Simulation summary

At the GLLB-SC level, PZT 50/50 (#99) (under uniaxial strain of -2% in the [110] direction) shows a computed bandgap of 3.20 eV.
According to LDA, In5Ni3SbSn3 (#38) has a formation energy of -0.07 eV/atom.
At the rev-vdW-DF2 level, GeS4Sn (#164) shows an average volume per atom of 21.4 Å^3/atom.
According to MACE-MPA-0 (machine-learned potential), Mg4O8SiSn (#156) has a bulk modulus B_0 of 96 GPa.
According to PBE, STe3Zn4 (#215) ((001)-plane biaxial strain: -2.4%, cell clamped out of plane) has a computed bandgap of 1.15 eV.
According to r²SCAN, GeIr3PtSi3 (#6) (remark: doubtful: it includes the strain energy of another functional's geometry) has a formation energy of -0.66 eV/atom.
According to r²SCAN, Cd2SeTe (#156) has a computed smallest valence-to-conduction band gap at the same k-point of 0.653 eV.
At the SCAN level, silver aluminate (#160) (4.5 GPa) shows a computed smallest valence-to-conduction band gap at the same k-point of 2.108 eV.
According to PBEsol, Al2MgO6Zr (#123) has an average volume per atom of 9.5 Å^3/atom.
At the PET-OMat-S (machine-learned potential) level, C4Nb3Ta (#12) shows a formation energy of -0.56 eV/atom.
At the AM05 level, AlN4Sc3 (#47) (under biaxial strain of +1.5% in the (100) plane) shows a frequency of the lowest Γ-point optical mode (negative values denote imaginary frequencies) of -89.00 cm-1.
According to HSE06@PBE, Ga6In6S2Se9Te (#157) ((0001)-plane biaxial strain: +3.6%, cell clamped out of plane) has a computed smallest valence-to-conduction band gap at the same k-point of 0.375 eV.